Simulation summary

Task: estimate the r²SCAN+rVV10 result for benzene adsorbed on amorphous SiO2 with 2.1 OSiMe3 and 2.1 OH per nm² (coverage 0.69 per nm², intact) (remark: not checked against measurements; one small patch, and a learned potential made the glass; the surface is metastable, as it has a lower form).
Answer: E$_{ads}$ (negative for stable adsorption) -0.45 eV